Computed values

LDA gives luzonite-type InGa3P4 (P-43m) a formation energy referenced to the F-43m phases of InP and GaP of 16.27 meV/atom.